Simulation summary

HSE predicts that ordered GeS<sub>0.5</sub>Te<sub>0.5</sub> (R3m) (at 2 gigapascals) has a computed energy band gap of 0.7 eV.
HSE predicts that ZrPtIn intermetallic (P-62m) has a computed energy band gap of 0.0 eV.
HSE predicts that Ba3SSe2 (Immm) has a computed energy band gap of 2.9 eV.
GGA-PBEsol gives PbO<sub>2</sub> (lead(IV) oxide) (I4/m) (-3% [110] uniaxial strain) a computed energy band gap of 0.5 eV. In the lab, unstrained PbO2 (β, P42/mnm) shows an optical gap of 1.7 eV.
r²SCAN gives barium titanium arsenide (BaTiAs<sub>2</sub>) (P6<sub>3</sub>/mmc) (ε<sub>biax</sub> = +2.4% in the (0001) plane) a computed energy band gap of 0.0 eV.
HSE gives Cu<sub>2</sub>HgGeSTe<sub>2</sub>Se (Cm) (keeping the Cu<sub>2</sub>HgSiSTe<sub>2</sub>Se lattice) (remark: doubtful) a computed energy band gap of 0.6 eV.
DD-RSH-CAM gives Lu2Sn2O7 (Fd-3m) a computed energy band gap of 5.8 eV.
HISS predicts that ordered ScAl<sub>0.5</sub>In<sub>0.5</sub> (Fm-3m) has a computed energy band gap of 0.0 eV.